DFT results

We ran PBEsol + dilute-defect thermodynamics on Mo on Si's site in Mo5Si3 (I4/mcm) (the 4a Si site) (remark: not checked against measurements) and found that its effective formation energy at low temperature (stoichiometric crystal) is 2.16 eV.
When interstitial H near the orthorhombic Hf0.5Zr0.5O2(100)/amorphous SiO2 interface (2.8 Å into the amorphous SiO2 from interface 2, bonded to 1 O at charge +1, bonded to 1 Si + 1 Zr at charge -1) is calculated with hybrid DFT (HSE06) (remark: one site in one model; a metastable level; its depth differs with its charge; this method missed its lab check; includes rebonding), the mass-weighted displacement ΔQ between the charge states (+1/0) is 6.2 amu^½ Å.
We ran DFT (LDA) on Er-substituted AlN in the zinc blende structure, with an Er cation site fraction of 50% (stress-free, one quasi-random Al24Er24N48 cell) (remark: not checked against measurements) and found that its energy relative to the wurtzite phase is 149.3 meV per formula unit.
When antipolar orthorhombic (Pbca) ZrO2 with La on 12.5% of the cation sites and compensating vacancies on 3.12% of the O sites, with the dopants filling adjacent cation planes in turn, normal to the polar phase's a axis (stress-free, Zr28La4O62 cell) is calculated with DFT (LDA) (remark: not checked against measurements), the shortest edge of the pseudocubic cell is 5.053 Å, the middle edge of the pseudocubic cell is 5.108 Å and the longest edge of the pseudocubic cell is 5.267 Å.
We ran DFT (r2SCAN) on the (100) surface of titanium oxide (TiO2) (No. 136) (rutile-type structure, 18.4 Å slab, relaxed in the 1×1 cell, cut between atomic planes 0.50 Å apart, with O outermost on both sides) (remark: on a k-mesh that may miss the band edges) and found that its calculated band gap of the slab (with its surface states) is 2.38 eV.
When an antimony-for-magnesium substitution (Sb_Mg) in magnesium oxide (MgO) (No. 225) (charge +3) is calculated with DFT (r2SCAN), the on-site force constant of Sb (in any direction) is 43.0 eV/Å².
When polar orthorhombic (Pca21) ZrO2 with Pr on 6.25% of the cation sites and compensating vacancies on 1.56% of the O sites (stress-free, one quasi-random Zr30Pr2O63 cell) is calculated with r2SCAN+rVV10, the volume per cation site is 34.49 Å³ and the mean polar displacement of the anions from their fluorite sites is 0.275 Å.
We ran ωB97M-V//ωB97X-D3(BJ) on the gas-phase reaction Si(OSiH3)⁻ → Si⁻ + SiH3O (remark: not checked against measurements) and found that its dissociation energy at 0 K is 4.61 eV.
When the wet-etch step in which aqueous F⁻ breaks the Ge-O bond of the GeO2 cluster model GeCl2(OH)-OGeH3 (3 further explicit waters, etchant at 1 mol/L, associative path) is calculated with PBE0-D3(BJ)/SMD//B3LYP-D4 (remark: this method missed its lab check), the Gibbs energy of the third intermediate relative to the separated reactants (adduct, 25 °C) is 13.3 kJ/mol, the Gibbs energy of the fourth transition state relative to the separated reactants (Ge-O breaks, 25 °C) is 25.3 kJ/mol and the Gibbs energy of the product complex relative to the separated reactants (25 °C) is 1.9 kJ/mol.
When the reaction C2F3O2* + H2 → CF3COOH + H* at a full inhibitor layer of CF3COOH (bound by CF3COOH + OH* → C2O2F3* + H2O; 0.7 per nm²) on amorphous SiO2 with a methylated surface, used as a model of SiOCH, having 2.8 Si-CH3 and 1.4 OH per square nanometer (1.45 nm² cell, gas at 10 Pa) is calculated with transition-state theory on HSE06-D3(BJ)//r2SCAN+rVV10 (remark: r2SCAN+rVV10 missed its lab check on layers' densities and losses; one patch of a glass that a learned potential made; the slab may have a lower form), the log10 of the net rate per site in s⁻¹, ignoring competing reactions (150 °C) is -19.4, the log10 of the net rate per site in s⁻¹, ignoring competing reactions (250 °C) is -15.3, the log10 of the net rate per site in s⁻¹, ignoring competing reactions (350 °C) is -12.6 and the log10 of the net rate per site in s⁻¹, ignoring competing reactions (450 °C) is -10.5.
When an O atom (bonded to 3 Ga at 1.89 to 1.95 Å) in Ga2O3 (amorphous) (defect-free, quenched sample 2) is calculated with HSE06 on r2SCAN geometries (remark: such values missed their lab check; a learned potential made the glass), the quadrupole coupling C_Q of ¹⁷O is 5.74 MHz.
We ran LAK + Boltzmann transport with a constant relaxation time on D1a WNi4 (r2SCAN structure) (remark: the same calculation in r2SCAN missed its lab check on Hall coefficients for a constant mean free path) and found that its ordinary weak-field Hall coefficient at 295 K (negative if electron-like) (field along a) is 3.79 ×10⁻¹⁰ m³/C, its ordinary weak-field Hall coefficient at 295 K (negative if electron-like) (field along c) is 1.64 ×10⁻¹⁰ m³/C and its ordinary weak-field Hall coefficient at 295 K (negative if electron-like) (averaged over directions) is 3.08 ×10⁻¹⁰ m³/C.
We ran PBEsol ΔSCF on r2SCAN+rVV10 geometries on a C atom (in CHF3, which has no bond to the surface; bonded to H and 3 F) of reacted CF3 (turned into CHF3 (with H from the slab, with no bond to the surface)) on H-covered Ru(0001) (θ = 1 ML, fcc sites) (coverage 0.99 per nm²) (remark: its lab check passed, but had no case like this; other products may be lower) and found that its core-level C 1s binding energy (from the Fermi level, calibrated to one measured line) is 291.63 eV.
We ran B3LYP-D4/C-PCM on the second intermediate in the aqueous cleavage of the Al-O bond of Al(OH)2(H2O)-OSi(OH)3 (a cluster model of a silicate of Al) by HF2⁻ with NH4⁺ (3 further explicit waters, etchant at 1 mol/L, its parts already together, a path on which the metal first binds the new group; at this point: with the bond whole and a new group other than water on the metal) and found that its Al-O distance (bond to the leaving group) is 1.727 Å.
We ran hybrid DFT (HSE06) on a tantalum-for-gallium substitution (Ta_Ga) in ordered Ga0.125Al0.875N (No. 8) (an ordered alloy) and found that its zero phonon line (hole capture at charge +1) is 3.29 eV, its relaxation energy (hole capture at charge +1) is 0.79 eV, its mean phonon energy (hole capture at charge +1) is 87 meV, its lower bound on the Huang Rhys factor (hole capture at charge +1) is 9.1, its classical barrier to nonradiative capture (hole capture at charge +1) is 1.98 eV and its emission peak if radiative (hole capture at charge +1) is 2.50 eV.
When gaseous Co(SiH3)(CO)2 (name: dicarbonyl(silyl)cobalt) is calculated with ωB97X-D3(BJ) (remark: a ground state's spin is unsure), the zero-point energy is 1.069 eV.
We ran hybrid DFT (HSE06) on tetragonal (P42/nmc) ZrO2 with Ge on 12.5% of the cation sites, with the dopants clustered on neighbouring sites (stress-free, Zr28Ge4O64 cell) (remark: not checked against measurements) and found that its shortest edge of the pseudocubic cell is 5.037 Å, its middle edge of the pseudocubic cell is 5.046 Å and its longest edge of the pseudocubic cell is 5.225 Å.
When SiMe3(NMe2) adsorbed on GaN(0001), with NH2 on three in four of the top Ga atoms and NH3 on the rest (coverage 0.95 per nm², intact) is calculated with r2SCAN+rVV10 (remark: the slab has an unscreened polarization field), the net Bader charge on the adsorbate is 0.00 e and the vacuum level shift on adsorption is -0.25 eV.
When the initial uptake of WCl5 after the inhibitor butanethiol (100 Pa; a full layer wherever it stays) on clean TiN(100) vs. a-SiO2 with 4.1 OH/nm² (precursor at 10 Pa) is calculated with transition-state theory on rev-vdW-DF2//r2SCAN+rVV10 (no better than guessing on published processes) (remark: this method missed its lab check on sticking probabilities; first steps on ideal surfaces, not a film's selectivity; one patch of a glass that a learned potential made; the limits are for a further step that takes 1 s or no time; the slab has a lower form; this approach missed its lab check on selectivity; uptake on TiN(100) is rough), the lower limit of log10 of the uptake rate on TiN(100) over that on SiO2 (250 °C) is -29.9, the lower limit of log10 of the uptake rate on TiN(100) over that on SiO2 (400 °C) is -26.5, the lower limit of log10 of the uptake rate on TiN(100) over that on SiO2 (550 °C) is -24.4, the upper limit of log10 of the uptake rate on TiN(100) over that on SiO2 (250 °C) is -26.9, the upper limit of log10 of the uptake rate on TiN(100) over that on SiO2 (400 °C) is -21.2 and the upper limit of log10 of the uptake rate on TiN(100) over that on SiO2 (550 °C) is -17.5.
We ran harmonic transition-state theory on optB88-vdW//rev-vdW-DF2 on the carbon-depositing step CH3C(C)NH* → CH3CNH* + C* on the (111) face of rhodium (remark: the same calculation in rev-vdW-DF2 missed its lab check on barriers) and found that its log10 of the forward rate constant in s⁻¹ (200 °C) is 4.6, its log10 of the forward rate constant in s⁻¹ (300 °C) is 6.0, its log10 of the forward rate constant in s⁻¹ (400 °C) is 7.0 and its log10 of the backward rate constant in s⁻¹ (300 °C, per site at unit coverages) is 6.3.
We ran DD-r2SCAN on the nitrogen interstitial (N_i) in monoclinic ZrO2 (No. 14) (in its lowest form at each charge) (remark: not checked against measurements) and found that its lowest principal value of the elastic dipole (positive if it expands the crystal) (charge +1, Fermi level at the valence band top) is -1.8 eV, its middle principal value of the elastic dipole (positive if it expands the crystal) (charge +1, Fermi level at the valence band top) is 5.4 eV and its highest principal value of the elastic dipole (positive if it expands the crystal) (charge +1, Fermi level at the valence band top) is 9.6 eV.
When the gas-phase ion-pair formation e⁻ + IrCp(C2Me2)(CO) → Ir(C2Me2)(CO)⁺ + Cp⁻ + e⁻ (C2Me2: 2-butyne) is calculated with PBE0-D3(BJ)//ωB97X-D3(BJ) (remark: not checked against measurements), the thermochemical threshold energy at 0 K is 9.00 eV.
When a peroxide defect formed by hole self-trapping (charge state +2) in a-In2O3 (on atoms within a few Å of an O site at the top of the valence band, originally bonded to In at 2.06 Å, In at 2.12 Å, In at 2.35 Å) is calculated with HISS (remark: a learned potential made the glass; not checked against measurements, and a related check on crystals missed; a single hole may be bound too weakly; one site in one model), the effective correlation energy U is -0.94 eV.
We ran DFT (r2SCAN) on off-center N on Cu's site in intermetallic CuAl (No. 12) (the 4i Cu site whose nearest neighbor is Al at 2.38 Å, cell with β = 125°) and found that its relaxation volume (240-site supercell) is -0.2 Å³, its distance from the defect atom to the nearest Al atom is 1.86 Å, its displacement of the N defect atom from the center of its site is 1.30 Å and its Bader charge of the N defect atom is -2.49 e.
When an I atom (bonded to Ti, and to Ru of the surface) of intact adsorbed TiI4 on bare RuAl (110) substrate (coverage 1.00 per nm²) is calculated with RPBE ΔSCF on r2SCAN+rVV10 geometries (remark: its lab check passed, but had no case like this; partly dissociated, with a bond stretched by over 18%; at best metastable, as a reacted form is lower), the core-level I 3d5/2 binding energy (from the Fermi level, calibrated to one measured line) is 619.57 eV.
When oxygen-vacancy–fluorine complex near the interface of an amorphous Al2O3 film on amorphous In3GaZn2O8 (6.7 Å into the amorphous In3GaZn2O8 from interface 2) is calculated with DFT (r2SCAN) (remark: one site in one model; the defect moves or rebonds away from this site; a lower structure may be missing; not checked against measurements), the passivation reaction energy (negative if exothermic) exchanging atoms with F2 molecules (Fermi level at mid-gap of amorphous In3GaZn2O8) is -2.14 eV and the passivation reaction energy (negative if exothermic) from HF, releasing 1/2 H2 (Fermi level at mid-gap of amorphous In3GaZn2O8) is 0.67 eV.
We ran rev-vdW-DF2 on Ni adsorbed on free-standing monolayer 1T-PtS2 (remark: the same atoms are lower as another defect; not checked against measurements) and found that its binding energy of the free neutral atom to the sheet (positive if bound) is 3.19 eV.
When the gas-phase dissociative ionization e⁻ + Hdmap → CH2NMe2⁺ + CH3CHOH + 2 e⁻ (parent molecule: 1-dimethylamino-2-propanol) is calculated with B2GP-PLYP-D3(BJ)//ωB97X-D3(BJ) (remark: this method's mean absolute error is over its lab check's limit), the thermochemical threshold energy at 0 K is 8.73 eV.
When the reaction O-H* + GaCl3 → O-GaCl2* + HCl at a full inhibitor layer of (dimethylamino)trimethylsilane (bound by SiMe3(NMe2) + H* → SiC3H9* + C2H7N; 2.7 per nm²), less one molecule per cell, on amorphous Al2O3 with 7.2 OH per nm² (1.11 nm² cell) is calculated with rev-vdW-DF2//r2SCAN+rVV10 (remark: not checked against measurements; one patch of a glass that a learned potential made; the slab has a lower form), the reaction energy (from the separated reactants to the separated products) is -1.02 eV.
We ran r2SCAN+rVV10 on Sr-substituted Zn0.67Mg0.33O in the zinc blende structure, with a Sr cation site fraction of 8.33% (stress-free, one quasi-random Zn28Mg16Sr4O48 cell) (remark: not checked against measurements) and found that its lattice constant a is 4.613 Å.
When thermal ALD of CoAl on Al/Co-terminated CoAl(110) from Co(EtCp)2, then Al(C2H5)3 (doses: 10 Pa for 2 s then 100 Pa for 10 s, with 5 s purges) is calculated with a mean-field microkinetic model on RPBE//rev-vdW-DF2 (worse than guessing on published processes) (remark: this model missed its lab check; the model has no sink for the precursor's carbon, so any that stays limits growth; no growth of CoAl, with solid C favoured; that may be false, as this functional puts deposition too far uphill), the net Al growth per cycle (100 °C) is 0.00 atoms/nm², the net Co growth per cycle (100 °C) is 0.00 atoms/nm², the net Al growth per cycle (200 °C) is 0.00 atoms/nm², the net Co growth per cycle (200 °C) is 0.00 atoms/nm², the net Al growth per cycle (300 °C) is 0.00 atoms/nm² and the net Co growth per cycle (300 °C) is 0.00 atoms/nm².
We ran r2SCAN+rVV10 on TiO2:Sn (rutile, 2 Sn_Ti in 8 f.u.) (one quasi-random cell, stress-free, space group P1) (remark: not checked against measurements) and found that its effective coordination number of Sn is 6, its largest displacement of Sn from its ideal site is 0.02 Å and its largest displacement of O from its ideal site is 0.11 Å.